First-principles data

When rutile-type SiO$_2$ (external pressure of 2 GPa) is calculated with DFT (PBEsol), the dilatation ΔV/V is -0.681 %.

We ran DFT (r2SCAN) on Ta2Nb2CN3 (P4/mmm) (at 4 GPa) and found that its dilatation ΔV/V is -1.162 %.

When La$_2$FeAlO$_6$ (P4/mmm) (external pressure of 5 GPa) is calculated with DFT (PBEsol), the dilatation ΔV/V is -2.295 %.

When CoNi7Si4 (P-3m1) (at 10 GPa) is calculated with DFT (PBE), the dilatation ΔV/V is -4.322 %.

We ran DFT (PBEsol) on InGaSb$_2$ (P3m1) (external pressure of 6 GPa) and found that its dilatation ΔV/V is -9.748 %.

When Sn$_2$S$_3$Se (P3m1) (external pressure of 0.5 GPa) is calculated with PBE+D3(BJ), the dilatation ΔV/V is -1.693 %.

When Ni$_2$InBi (P4mm) (external pressure of 8 GPa) is calculated with DFT (PBEsol), the dilatation ΔV/V is -6.346 %.

When In2GaAlS6 (P-6m2) (at 1.5 GPa) is calculated with DFT (r2SCAN), the dilatation ΔV/V is -1.679 %.

We ran DFT (PBEsol) on Hf4WSi5 (R-3m) (at 9 GPa) and found that its dilatation ΔV/V is -5.581 %.

When Ge$_2$ZrTiO$_6$ (P4/mmm) (external pressure of 6 GPa) is calculated with DFT (PBE), the dilatation ΔV/V is -3.352 %.

When Co$_8$Ge$_5$Si$_3$ (R3) (external pressure of 9 GPa) is calculated with DFT (PBE), the dilatation ΔV/V is -4.368 %.

We ran DFT (r2SCAN) on TlBiS$_2$ (R$\bar{3}$m) (external pressure of 4 GPa) and found that its dilatation ΔV/V is -7.130 %.